| Formula | Symmetry | System | Functional | Remark | Net spin on the atom (in its Voronoi cell) [electrons] |
|---|---|---|---|---|---|
| α-quartz SiO2 | P3221 | N on O's site next to interstitial H, charge -1, spin 1/2, about C1 symmetry, nucleus: Si with 4 O at 1.66 to 1.70 Å, 2.29 Å from the atom with the most spin | DD-PBE0 on HSE06 geometries | this charge is never the stable one | 0.282 |